Relaxed structures from a DFT study of Mn on Al's site in Al7BN8 (Cm)

They can include metastable forms and reference structures, such as a clean host or a free molecule. Learned potentials proposed many of the starting structures, and made any amorphous part.

A periodic cell (Al41B6MnN48, charge +4), relaxed in r2SCAN with forces of up to 0.12 eV/Å left:
96
Lattice="9.7657 0 0.0055 4.8829 -9.1373 0.0027 -0.0177 0 -10.5579" pbc="T T T"
Al 9.992 -9.114 -10.534
N 7.992 -9.006 -10.46
Al 9.874 -6.086 -10.509
N 12.964 -6.095 -10.54
N 8.016 -3.056 -10.544
Al 9.898 -3.048 -10.534
N 7.897 -6.158 -10.349
N 5.664 -7.613 -9.624
Mn 7.427 -7.569 -9.608
N 10.455 -7.585 -9.638
Al 12.324 -7.586 -9.644
Al 2.52 -4.603 -9.635
N 10.395 -4.582 -9.616
N 5.512 -4.534 -9.641
Al 7.361 -1.551 -9.649
Al 2.461 -1.511 -9.58
N 5.454 -1.534 -9.631
N 10.368 -1.483 -9.614
Al 7.363 -4.427 -9.539
N 7.984 -7.496 -8.044
Al 9.998 -7.581 -7.87
Al 4.945 -4.584 -7.855
Al 4.989 -7.647 -7.773
N 12.862 -7.538 -7.814
N 3.048 -4.725 -7.791
Al 9.857 -4.548 -7.838
N 7.941 -4.374 -7.768
N 7.885 -1.658 -7.804
Al 9.785 -1.584 -7.848
Al 4.952 -1.516 -7.837
N 3.007 -1.429 -7.736
N 10.399 -9.119 -7.003
N 5.563 -6.105 -7.006
N 10.62 -6.072 -7.005
B 12.246 -6.06 -6.966
Al 7.374 -5.951 -6.978
N 10.425 -3.052 -6.972
N 5.693 -3.049 -7.016
B 7.327 -3.01 -6.976
N 0.843 -0.083 -6.98
Al 7.377 -0.016 -6.982
Al 2.488 -3.126 -6.941
B 2.313 -0.432 -6.775
N 12.74 -6.101 -5.405
N 7.854 -3.034 -5.404
N 2.952 -0.085 -5.424
Al 4.867 -6.099 -5.278
N 8.018 -6.119 -5.298
Al 9.899 -6.101 -5.257
Al 4.999 -3.051 -5.256
Al 9.754 -3.053 -5.257
Al 4.876 -0.023 -5.281
N 7.99 -0.015 -5.257
N 3.125 -3.069 -5.227
Al 0.076 -0.037 -5.217
Al 7.344 -7.624 -4.468
N 10.351 -7.654 -4.368
Al 12.234 -7.658 -4.381
N 5.48 -7.611 -4.382
Al 2.475 -4.556 -4.355
N 5.495 -4.605 -4.376
Al 7.368 -4.589 -4.434
N 5.475 -1.507 -4.353
Al 7.354 -1.498 -4.359
N 10.362 -4.56 -4.349
Al 2.478 -1.616 -4.301
N 10.373 -1.563 -4.325
Al 4.911 -7.65 -2.618
Al 9.843 -7.592 -2.598
N 7.889 -7.447 -2.59
N 7.891 -4.749 -2.567
Al 9.842 -4.589 -2.579
Al 4.921 -4.519 -2.617
Al 4.957 -1.529 -2.574
Al 9.821 -1.525 -2.563
N 12.778 -7.749 -2.528
N 3.019 -4.436 -2.506
N 3.036 -1.623 -2.463
N 7.907 -1.398 -2.511
B 7.22 -6.093 -2.206
N 5.74 -6.096 -1.825
B 7.343 -0.001 -1.753
N 5.54 -9.121 -1.71
Al 7.358 -9.094 -1.746
N 10.573 -9.124 -1.742
N 10.407 -6.096 -1.689
Al 12.27 -6.097 -1.7
N 5.535 -3.05 -1.717
Al 7.366 -3.059 -1.709
B 2.439 -3.045 -1.7
N 10.579 -3.05 -1.725
Al 5.077 -6.025 -0.051
N 2.979 -3.016 -0.095
N 7.885 0 -0.117
Al 4.878 -3.029 -0.01
Al 9.759 -0.054 -0.024

A periodic cell (Al41B6MnN48, charge +2, atomic moments summing to 1.9 μB), relaxed in r2SCAN with forces of up to 0.14 eV/Å left:
96
Lattice="9.7657 0 0.0055 4.8829 -9.1373 0.0027 -0.0177 0 -10.5579" pbc="T T T"
N 8.004 -9.069 -10.493
Al 9.943 -9.118 -10.529
N 7.907 -6.093 -10.464
Al 9.819 -6.091 -10.514
N 12.96 -6.096 -10.54
N 8.013 -3.056 -10.54
Al 9.894 -3.051 -10.526
Al 7.365 -1.552 -9.651
N 5.596 -7.629 -9.634
Mn 7.454 -7.551 -9.61
N 10.455 -7.591 -9.649
Al 12.314 -7.589 -9.649
Al 2.517 -4.608 -9.642
N 10.399 -4.586 -9.618
N 5.502 -4.531 -9.636
Al 7.369 -4.479 -9.57
Al 2.467 -1.489 -9.604
N 5.465 -1.538 -9.631
N 10.368 -1.493 -9.617
N 8.026 -7.459 -7.981
Al 9.933 -7.577 -7.887
Al 4.95 -4.581 -7.856
Al 9.79 -1.58 -7.854
Al 5.008 -7.632 -7.818
N 12.86 -7.525 -7.81
N 3.047 -4.719 -7.793
Al 9.841 -4.554 -7.846
N 7.921 -4.357 -7.765
N 7.893 -1.642 -7.801
Al 4.955 -1.508 -7.842
N 3.005 -1.429 -7.738
N 10.403 -9.112 -7.004
N 5.554 -6.095 -6.998
N 10.623 -6.076 -7.008
B 12.24 -6.07 -6.977
Al 7.378 -5.981 -7.001
N 10.421 -3.056 -6.974
N 5.689 -3.039 -7.012
B 7.334 -3.021 -6.992
N 0.838 -0.08 -6.979
Al 7.375 -0.001 -6.987
Al 2.488 -3.12 -6.949
B 2.32 -0.4 -6.793
N 12.741 -6.102 -5.395
N 7.855 -3.034 -5.393
N 2.953 -0.081 -5.417
Al 4.868 -6.1 -5.284
N 8.017 -6.11 -5.294
Al 9.896 -6.1 -5.264
Al 4.999 -3.051 -5.256
Al 9.752 -3.055 -5.26
Al 4.876 -0.019 -5.288
N 7.989 -0.012 -5.254
N 3.122 -3.068 -5.23
Al 0.081 -0.031 -5.226
Al 7.35 -7.612 -4.451
N 10.351 -7.653 -4.364
Al 12.237 -7.656 -4.372
N 5.483 -7.61 -4.38
Al 2.479 -4.558 -4.354
N 5.491 -4.603 -4.372
Al 7.367 -4.596 -4.422
N 5.476 -1.504 -4.354
Al 7.356 -1.499 -4.357
N 10.364 -4.56 -4.348
Al 2.478 -1.61 -4.305
N 10.369 -1.564 -4.329
Al 4.923 -7.649 -2.61
Al 9.841 -7.595 -2.587
N 7.892 -7.46 -2.582
N 7.895 -4.741 -2.561
Al 9.841 -4.593 -2.574
Al 4.929 -4.534 -2.605
Al 4.957 -1.532 -2.572
Al 9.823 -1.521 -2.56
N 12.786 -7.749 -2.525
N 3.024 -4.44 -2.508
N 3.038 -1.63 -2.478
N 7.909 -1.406 -2.513
B 7.242 -6.099 -2.105
N 5.727 -6.097 -1.814
N 5.54 -9.129 -1.716
Al 7.366 -9.104 -1.714
N 10.579 -9.131 -1.737
N 10.417 -6.096 -1.694
Al 12.27 -6.099 -1.691
N 5.536 -3.053 -1.715
Al 7.369 -3.064 -1.702
N 10.58 -3.051 -1.724
B 2.444 -3.047 -1.697
B 7.344 -0.005 -1.731
N 2.982 -3.023 -0.101
N 7.896 -0.006 -0.123
Al 5.09 -6.058 -0.018
Al 4.881 -3.037 0.001
Al 0.02 -0.02 -0.009

A periodic cell (Al41B6MnN48, atomic moments summing to 3.7 μB), relaxed in r2SCAN with forces of up to 0.15 eV/Å left:
96
Lattice="9.7657 0 0.0055 4.8829 -9.1373 0.0027 -0.0177 0 -10.5579" pbc="T T T"
Al 5.003 -6.069 -10.55
Al 4.89 -9.127 -10.55
N 12.888 -6.094 -10.532
N 8.019 -3.036 -10.541
Al 9.895 -3.038 -10.534
Al 5.019 -0.011 -10.544
Al 7.359 -4.521 -9.658
N 5.475 -7.597 -9.611
Mn 7.423 -7.572 -9.596
N 10.34 -7.582 -9.628
Al 12.241 -7.577 -9.637
Al 2.483 -4.604 -9.648
N 10.364 -4.597 -9.64
N 5.482 -4.534 -9.635
Al 7.382 -1.552 -9.644
Al 2.496 -1.486 -9.638
N 5.504 -1.549 -9.631
N 10.377 -1.488 -9.626
Al 4.946 -4.586 -7.857
Al 9.83 -4.57 -7.859
Al 4.951 -1.524 -7.857
Al 4.949 -7.611 -7.829
Al 9.836 -7.648 -7.835
N 12.794 -7.503 -7.796
N 3.027 -4.711 -7.801
N 7.913 -4.469 -7.812
N 7.918 -1.662 -7.799
Al 9.835 -1.543 -7.848
N 3.035 -1.419 -7.79
N 7.905 -7.813 -7.687
N 5.532 -6.093 -6.985
Al 7.368 -6.104 -6.968
N 10.577 -6.102 -7.013
B 12.214 -6.098 -6.994
Al 2.495 -3.062 -6.982
N 5.703 -3.054 -7.016
B 7.332 -3.054 -7.001
N 10.42 -3.06 -6.993
N 0.814 -0.017 -7.002
B 2.453 -0.026 -6.961
N 5.543 -0.019 -6.985
Al 7.383 -0.016 -6.977
N 12.742 -6.101 -5.398
N 7.862 -3.051 -5.41
N 2.979 -0.027 -5.369
Al 4.875 -6.097 -5.27
N 8.019 -6.098 -5.25
Al 9.894 -6.099 -5.253
N 3.134 -3.057 -5.258
Al 5.011 -3.051 -5.258
Al 9.76 -3.053 -5.277
Al 4.878 -0.014 -5.267
N 8.018 -0.008 -5.252
Al 0.127 -0.01 -5.249
Al 12.26 -7.654 -4.366
N 5.497 -7.595 -4.357
Al 7.379 -7.593 -4.366
N 10.381 -7.647 -4.357
N 5.495 -4.597 -4.361
Al 7.375 -4.599 -4.38
Al 2.496 -4.545 -4.37
N 10.383 -4.549 -4.36
Al 2.492 -1.574 -4.357
N 5.502 -1.508 -4.353
Al 7.382 -1.499 -4.364
N 10.376 -1.559 -4.348
Al 4.96 -7.622 -2.58
Al 9.841 -7.604 -2.582
N 7.926 -4.673 -2.551
Al 9.843 -4.573 -2.585
Al 4.957 -4.55 -2.585
Al 4.959 -1.533 -2.575
Al 9.848 -1.508 -2.568
N 12.81 -7.742 -2.522
N 7.925 -7.483 -2.533
N 3.043 -4.446 -2.526
N 3.041 -1.66 -2.523
N 7.932 -1.39 -2.519
N 5.704 -6.081 -1.753
B 7.343 -6.067 -1.756
N 5.555 -9.128 -1.71
Al 7.398 -9.131 -1.705
N 10.607 -9.133 -1.739
B 12.234 -9.132 -1.725
N 10.434 -6.089 -1.726
Al 12.275 -6.093 -1.705
B 2.46 -3.045 -1.718
N 5.549 -3.043 -1.713
Al 7.391 -3.039 -1.708
N 10.596 -3.044 -1.733
N 7.858 -6.031 -0.224
N 12.763 -9.125 -0.107
N 2.986 -3.054 -0.118
Al 9.771 -6.084 -0.019
Al 4.885 -3.036 0.001
N 3.191 -0.055 -0.013

A periodic cell (Al41B6MnN48, charge -2, atomic moments summing to 3.9 μB), relaxed in r2SCAN with forces of up to 0.34 eV/Å left:
96
Lattice="9.7657 0 0.0055 4.8829 -9.1373 0.0027 -0.0177 0 -10.5579" pbc="T T T"
Al 4.882 -9.133 -10.551
Al 5.016 -6.099 -10.545
Al 9.713 -6.106 -10.53
N 12.89 -6.081 -10.54
Al 4.879 -3.057 -10.547
N 8.009 -3.058 -10.524
Al 9.881 -3.054 -10.526
Al 5.007 -0.003 -10.532
N 5.364 -7.64 -9.632
N 10.417 -7.609 -9.635
Al 12.295 -7.589 -9.64
Al 2.484 -4.605 -9.646
N 5.5 -4.551 -9.638
Al 7.413 -4.624 -9.618
N 10.375 -4.592 -9.632
N 5.499 -1.558 -9.631
Al 7.375 -1.567 -9.641
Al 2.498 -1.462 -9.641
N 10.376 -1.504 -9.633
Mn 7.475 -7.422 -9.509
Al 4.966 -7.616 -7.854
Al 9.787 -7.621 -7.867
Al 4.97 -4.586 -7.863
Al 9.792 -4.583 -7.865
Al 4.944 -1.511 -7.857
Al 9.835 -1.542 -7.853
N 12.801 -7.483 -7.771
N 3.04 -4.713 -7.798
N 7.92 -1.612 -7.799
N 3.036 -1.452 -7.791
N 7.895 -4.32 -7.739
N 7.932 -7.895 -7.57
Al 7.425 -6.113 -7.093
Al 12.259 -9.124 -6.974
N 5.557 -6.096 -7.001
N 10.591 -6.095 -7.007
B 12.221 -6.104 -7.002
Al 2.492 -3.074 -6.985
N 10.416 -3.066 -6.993
N 5.687 -3.032 -7.008
B 7.341 -3.023 -6.996
N 0.807 -0.031 -6.994
N 5.542 -0.004 -6.989
B 2.46 -0.037 -6.946
N 12.757 -6.099 -5.386
N 7.86 -3.016 -5.389
Al 4.894 -6.098 -5.294
N 8.012 -6.084 -5.291
Al 9.881 -6.098 -5.267
N 3.124 -3.06 -5.25
Al 9.756 -3.054 -5.277
Al 5 -3.043 -5.26
N 2.976 -0.056 -5.331
Al 0.121 -0.015 -5.253
Al 4.87 -0.006 -5.277
N 8.01 -0.003 -5.241
N 5.495 -7.597 -4.367
Al 7.381 -7.588 -4.401
N 10.381 -7.641 -4.358
Al 12.26 -7.646 -4.36
Al 2.495 -4.553 -4.368
N 5.489 -4.592 -4.372
Al 7.372 -4.59 -4.419
N 10.384 -4.553 -4.359
Al 2.485 -1.582 -4.336
N 10.369 -1.564 -4.342
N 5.493 -1.503 -4.346
Al 7.373 -1.492 -4.35
Al 4.962 -7.625 -2.585
Al 9.834 -7.603 -2.578
N 7.924 -7.496 -2.573
N 7.921 -4.652 -2.606
Al 4.955 -4.558 -2.59
Al 9.831 -4.587 -2.58
Al 4.951 -1.537 -2.566
Al 9.841 -1.516 -2.563
N 12.81 -7.743 -2.521
N 3.041 -4.451 -2.529
N 3.035 -1.667 -2.51
N 7.925 -1.399 -2.51
N 5.694 -6.085 -1.772
B 7.35 -6.061 -1.779
Al 7.397 -9.113 -1.683
N 10.431 -6.096 -1.714
Al 12.267 -6.096 -1.695
N 5.547 -3.051 -1.715
Al 7.392 -3.063 -1.695
N 10.59 -3.052 -1.729
B 2.463 -3.043 -1.706
N 0.667 0 -1.723
N 5.715 -0.003 -1.743
B 7.343 -0.013 -1.712
N 7.888 -5.966 -0.348
N 2.993 -3.054 -0.12
N 7.875 -0.02 -0.134
N 3.187 -0.037 -0.006

A periodic cell (Al41B6MnN48, charge -4, atomic moments summing to 2.8 μB), relaxed in r2SCAN with forces of up to 0.16 eV/Å left:
96
Lattice="9.7657 0 0.0055 4.8829 -9.1373 0.0027 -0.0177 0 -10.5579" pbc="T T T"
Al 5.034 -6.104 -10.522
Al 9.709 -6.14 -10.469
N 12.904 -6.104 -10.535
N 7.996 -3.071 -10.493
Al 9.868 -3.069 -10.513
Al 4.884 -3.036 -10.542
Al 5.029 -0.006 -10.54
Al 9.749 -0.005 -10.522
N 10.504 -7.649 -9.653
Al 12.385 -7.674 -9.602
N 5.379 -7.643 -9.64
Al 7.379 -4.694 -9.563
Al 2.5 -4.619 -9.643
N 10.4 -4.593 -9.634
N 5.461 -4.529 -9.636
N 5.522 -1.554 -9.631
Al 7.416 -1.515 -9.607
N 10.391 -1.525 -9.637
Al 2.507 -1.446 -9.644
Mn 7.553 -7.305 -9.451
Al 4.936 -7.627 -7.873
Al 9.782 -7.583 -7.914
Al 4.952 -4.591 -7.855
Al 9.769 -4.594 -7.875
Al 4.965 -1.505 -7.858
Al 9.788 -1.514 -7.866
N 3.033 -4.674 -7.79
N 3.05 -1.451 -7.793
N 12.787 -7.358 -7.698
N 7.889 -4.319 -7.703
N 7.885 -1.719 -7.728
N 7.945 -7.913 -7.563
Al 7.386 -6.12 -7.176
Al 12.295 -9.108 -7.076
N 10.442 -9.121 -7.009
N 5.521 -6.099 -6.979
N 10.592 -6.069 -6.991
B 12.212 -6.069 -6.99
Al 2.477 -3.054 -6.992
N 10.403 -3.053 -6.998
N 5.668 -3.046 -6.994
B 7.344 -3.045 -6.983
N 0.82 -0.031 -6.985
B 2.465 -0.024 -6.959
N 7.854 -3.035 -5.36
Al 9.763 -9.133 -5.304
N 12.887 -9.135 -5.275
Al 4.879 -6.096 -5.28
N 7.989 -6.085 -5.315
Al 9.857 -6.092 -5.276
N 12.751 -6.068 -5.342
Al 9.746 -3.056 -5.282
Al 4.983 -3.045 -5.263
N 2.984 -0.061 -5.329
Al 0.112 -0.011 -5.261
N 3.105 -3.059 -5.243
N 5.498 -7.601 -4.365
Al 7.385 -7.59 -4.416
N 10.375 -7.634 -4.368
Al 12.256 -7.638 -4.386
N 5.482 -4.586 -4.36
Al 7.367 -4.6 -4.416
N 5.486 -1.499 -4.362
Al 7.369 -1.492 -4.383
N 10.37 -4.552 -4.346
Al 2.481 -4.547 -4.343
Al 2.481 -1.575 -4.336
N 10.366 -1.561 -4.344
N 12.814 -7.739 -2.56
Al 4.963 -7.631 -2.581
Al 9.833 -7.605 -2.582
N 7.924 -7.502 -2.588
N 7.914 -4.659 -2.603
Al 4.951 -4.559 -2.578
Al 9.824 -4.601 -2.561
Al 4.946 -1.533 -2.579
Al 9.837 -1.519 -2.562
N 7.923 -1.425 -2.555
N 3.037 -4.449 -2.509
N 3.031 -1.67 -2.516
N 5.69 -6.085 -1.769
B 7.355 -6.053 -1.771
N 5.713 -0.01 -1.774
B 7.355 -0.029 -1.752
Al 7.402 -9.108 -1.668
N 10.43 -6.108 -1.699
Al 12.265 -6.119 -1.681
Al 7.396 -3.065 -1.675
N 10.58 -3.056 -1.723
B 2.464 -3.046 -1.692
N 5.547 -3.045 -1.718
N 0.672 -0.005 -1.72
N 7.903 -5.963 -0.373
N 7.882 -0.047 -0.269
N 2.997 -3.053 -0.125
N 3.211 -0.041 -0.012

A periodic cell (Al41B6MnN48, charge -4, atomic moments summing to 3.6 μB), relaxed in r2SCAN with forces of up to 0.15 eV/Å left:
96
Lattice="9.7657 0 0.0055 4.8829 -9.1373 0.0027 -0.0177 0 -10.5579" pbc="T T T"
Al 5.028 -6.105 -10.521
Al 9.711 -6.138 -10.472
N 12.898 -6.105 -10.533
N 7.994 -3.067 -10.49
Al 9.864 -3.068 -10.512
Al 4.884 -3.035 -10.541
Al -0.014 -0.006 -10.538
Al 5.027 -0.006 -10.54
N 10.501 -7.648 -9.654
Al 12.382 -7.681 -9.599
N 5.363 -7.647 -9.639
Al 7.378 -4.69 -9.565
Al 2.499 -4.62 -9.642
N 10.399 -4.592 -9.634
N 5.461 -4.53 -9.637
N 5.521 -1.554 -9.63
Al 7.417 -1.505 -9.601
N 10.386 -1.522 -9.636
Al 2.504 -1.447 -9.645
Mn 7.556 -7.307 -9.448
Al 4.943 -7.618 -7.87
Al 9.781 -7.583 -7.912
Al 4.954 -4.588 -7.855
Al 9.77 -4.598 -7.875
Al 4.963 -1.504 -7.859
Al 9.793 -1.524 -7.862
N 3.035 -4.674 -7.79
N 3.046 -1.45 -7.793
N 12.794 -7.358 -7.697
N 7.891 -4.318 -7.705
N 7.893 -1.724 -7.722
N 7.943 -7.913 -7.561
Al 7.388 -6.119 -7.176
Al 12.292 -9.109 -7.085
N 10.439 -9.121 -7.01
N 5.524 -6.094 -6.977
N 10.595 -6.072 -6.992
B 12.218 -6.07 -6.99
Al 2.479 -3.057 -6.991
N 10.406 -3.058 -6.995
N 5.669 -3.044 -6.994
B 7.349 -3.043 -6.981
N 0.815 -0.032 -6.988
B 2.463 -0.025 -6.96
N 7.855 -3.036 -5.359
Al 9.762 -9.133 -5.305
N 12.886 -9.135 -5.279
Al 4.88 -6.095 -5.278
N 7.99 -6.084 -5.314
Al 9.859 -6.093 -5.277
N 12.752 -6.067 -5.343
Al 9.746 -3.058 -5.281
Al 4.985 -3.045 -5.262
N 2.982 -0.062 -5.329
Al 0.109 -0.012 -5.263
N 3.107 -3.06 -5.242
N 5.499 -7.602 -4.367
Al 7.385 -7.59 -4.417
N 10.375 -7.635 -4.369
Al 12.256 -7.638 -4.389
N 5.483 -4.586 -4.359
Al 7.368 -4.6 -4.413
N 5.486 -1.499 -4.362
Al 7.368 -1.491 -4.385
N 10.371 -4.553 -4.345
Al 2.482 -4.548 -4.342
Al 2.48 -1.575 -4.336
N 10.365 -1.561 -4.346
N 12.815 -7.737 -2.563
Al 4.963 -7.629 -2.584
Al 9.833 -7.605 -2.582
N 7.925 -7.502 -2.588
N 7.914 -4.658 -2.601
Al 4.951 -4.559 -2.577
Al 9.824 -4.601 -2.56
Al 4.946 -1.534 -2.578
Al 9.836 -1.52 -2.564
N 7.923 -1.424 -2.557
N 3.037 -4.449 -2.507
N 3.031 -1.67 -2.516
N 5.69 -6.086 -1.766
B 7.356 -6.052 -1.767
N 5.713 -0.01 -1.774
B 7.357 -0.029 -1.754
Al 7.403 -9.108 -1.67
N 10.431 -6.108 -1.7
Al 12.265 -6.12 -1.681
Al 7.395 -3.062 -1.674
N 10.579 -3.056 -1.722
B 2.463 -3.046 -1.692
N 5.547 -3.045 -1.717
N 0.674 -0.005 -1.725
N 7.904 -5.961 -0.37
N 7.886 -0.046 -0.275
N 2.996 -3.053 -0.124
N 3.209 -0.042 -0.013

A periodic cell (Al41B6MnN48, charge -3, atomic moments summing to 3.2 μB), relaxed in r2SCAN with forces of up to 0.38 eV/Å left:
96
Lattice="9.7657 0 0.0055 4.8829 -9.1373 0.0027 -0.0177 0 -10.5579" pbc="T T T"
Al 0.014 -0.004 -10.553
Al 5.04 -6.106 -10.528
Al 9.706 -6.123 -10.48
N 12.905 -6.082 -10.542
N 8 -3.092 -10.51
Al 9.873 -3.065 -10.521
Al 4.873 -3.046 -10.55
Al 5.006 -0.004 -10.533
N 10.475 -7.64 -9.651
N 5.354 -7.655 -9.634
Al 12.336 -7.601 -9.642
Al 7.379 -4.697 -9.572
Al 2.5 -4.605 -9.647
N 10.401 -4.585 -9.637
N 5.463 -4.532 -9.639
N 5.501 -1.558 -9.631
Al 7.377 -1.584 -9.642
N 10.376 -1.513 -9.632
Al 2.497 -1.448 -9.646
Mn 7.553 -7.293 -9.441
Al 4.99 -7.606 -7.86
Al 9.765 -7.58 -7.905
Al 4.969 -4.582 -7.858
Al 9.773 -4.611 -7.881
Al 4.942 -1.497 -7.858
Al 9.831 -1.547 -7.853
N 12.815 -7.476 -7.762
N 3.044 -4.711 -7.793
N 7.918 -1.594 -7.799
N 3.033 -1.462 -7.795
N 7.894 -4.274 -7.722
N 7.928 -7.923 -7.569
Al 7.401 -6.102 -7.181
N 10.419 -9.118 -6.997
Al 12.253 -9.108 -6.978
N 5.534 -6.085 -6.978
N 10.613 -6.095 -6.999
B 12.228 -6.106 -7.002
Al 2.485 -3.081 -6.99
N 10.41 -3.078 -6.997
N 5.681 -3.017 -7.004
B 7.341 -3.01 -6.995
N 0.8 -0.037 -6.99
B 2.453 -0.041 -6.953
N 12.757 -6.097 -5.366
N 7.857 -3.007 -5.382
Al 9.75 -9.135 -5.285
Al 4.888 -6.095 -5.282
N 8.005 -6.083 -5.327
Al 9.873 -6.099 -5.278
Al 9.751 -3.058 -5.281
Al 4.993 -3.038 -5.262
N 2.975 -0.061 -5.332
Al 0.115 -0.014 -5.253
N 3.116 -3.063 -5.249
N 8.003 -0.001 -5.237
N 5.494 -7.599 -4.365
Al 7.383 -7.584 -4.422
N 10.377 -7.638 -4.356
Al 12.255 -7.643 -4.355
Al 2.488 -4.555 -4.362
N 5.487 -4.584 -4.369
Al 7.372 -4.594 -4.436
N 10.377 -4.556 -4.356
Al 2.481 -1.581 -4.338
N 10.365 -1.566 -4.343
N 5.487 -1.497 -4.348
Al 7.368 -1.492 -4.347
Al 4.964 -7.627 -2.581
Al 9.832 -7.602 -2.572
N 7.924 -7.503 -2.592
N 7.92 -4.655 -2.618
Al 4.953 -4.561 -2.586
Al 9.828 -4.598 -2.572
Al 4.946 -1.535 -2.567
Al 9.838 -1.52 -2.562
N 12.812 -7.746 -2.52
N 3.039 -4.453 -2.527
N 3.03 -1.668 -2.514
N 7.923 -1.411 -2.51
N 5.693 -6.087 -1.773
B 7.351 -6.062 -1.785
Al 7.403 -9.106 -1.674
N 10.43 -6.101 -1.699
Al 12.265 -6.101 -1.686
N 5.545 -3.051 -1.719
Al 7.391 -3.079 -1.684
N 10.585 -3.054 -1.729
B 2.461 -3.04 -1.701
N 0.673 -0.005 -1.729
N 5.719 -0.008 -1.747
B 7.349 -0.025 -1.704
N 7.9 -5.973 -0.38
N 2.992 -3.045 -0.127
N 7.892 -0.043 -0.144
N 3.188 -0.025 -0.002

A periodic cell (Al41B6MnN48, charge -3, atomic moments summing to 4.4 μB), relaxed in r2SCAN with forces of up to 0.44 eV/Å left:
96
Lattice="9.7657 0 0.0055 4.8829 -9.1373 0.0027 -0.0177 0 -10.5579" pbc="T T T"
Al 5.019 -6.095 -10.546
Al 9.69 -6.1 -10.477
N 12.896 -6.08 -10.536
Al 4.884 -3.056 -10.542
N 8.01 -3.064 -10.521
Al 9.883 -3.057 -10.519
Al 5.011 0 -10.523
N 5.334 -7.65 -9.642
N 10.43 -7.615 -9.635
Al 12.304 -7.586 -9.623
Mn 7.422 -7.474 -9.553
Al 7.429 -4.652 -9.594
Al 2.497 -4.606 -9.63
N 5.507 -4.55 -9.644
N 10.405 -4.574 -9.636
N 5.495 -1.559 -9.626
Al 7.37 -1.572 -9.633
Al 2.496 -1.475 -9.641
N 10.373 -1.503 -9.632
Al 9.717 -7.521 -7.882
Al 9.719 -4.682 -7.884
Al 5.008 -4.575 -7.856
Al 4.927 -1.479 -7.85
Al 4.996 -7.621 -7.847
N 12.835 -7.474 -7.759
N 3.082 -4.713 -7.792
N 7.907 -1.569 -7.798
Al 9.819 -1.569 -7.849
N 3.021 -1.481 -7.792
N 7.838 -4.228 -7.725
N 7.877 -7.96 -7.587
Al 7.494 -6.114 -7.179
N 10.402 -9.093 -6.997
Al 12.24 -9.089 -6.975
N 5.594 -6.095 -7.006
N 10.687 -6.094 -6.967
B 12.261 -6.106 -6.989
Al 2.475 -3.105 -6.991
N 10.395 -3.11 -7.009
N 5.667 -2.993 -6.997
B 7.314 -2.975 -6.993
N 0.79 -0.06 -6.985
B 2.439 -0.071 -6.945
N 12.801 -6.097 -5.356
N 7.857 -2.995 -5.38
Al 9.753 -9.131 -5.28
Al 4.926 -6.096 -5.301
N 8.028 -6.084 -5.313
Al 9.9 -6.096 -5.273
Al 9.754 -3.064 -5.29
Al 4.989 -3.033 -5.26
N 2.976 -0.069 -5.324
Al 0.11 -0.019 -5.253
N 12.882 -9.131 -5.232
N 3.114 -3.066 -5.249
N 5.507 -7.603 -4.37
Al 7.392 -7.587 -4.421
Al 12.268 -7.634 -4.351
Al 2.502 -4.56 -4.362
N 5.5 -4.582 -4.376
Al 7.383 -4.587 -4.442
N 10.388 -7.636 -4.346
N 10.39 -4.552 -4.348
Al 2.479 -1.588 -4.339
N 10.363 -1.569 -4.342
N 5.487 -1.494 -4.343
Al 7.367 -1.484 -4.346
Al 4.965 -7.624 -2.59
Al 9.834 -7.597 -2.568
N 7.925 -7.504 -2.586
Al 4.958 -4.556 -2.595
N 7.924 -4.644 -2.621
Al 9.832 -4.591 -2.572
Al 4.949 -1.533 -2.563
Al 9.839 -1.521 -2.564
N 12.813 -7.74 -2.512
N 3.044 -4.452 -2.522
N 3.034 -1.675 -2.515
N 7.923 -1.399 -2.508
N 5.692 -6.084 -1.781
B 7.353 -6.053 -1.792
Al 7.398 -9.121 -1.696
N 10.423 -6.095 -1.692
Al 12.259 -6.095 -1.682
Al 7.395 -3.067 -1.692
N 10.591 -3.05 -1.726
B 2.467 -3.047 -1.7
N 5.549 -3.05 -1.716
N 0.667 -0.002 -1.727
N 5.715 -0.003 -1.739
B 7.343 -0.015 -1.701
N 7.879 -5.967 -0.373
N 3.001 -3.058 -0.123
N 7.87 -0.026 -0.136
N 3.192 -0.064 -0.024
Al 0.004 -0.007 0
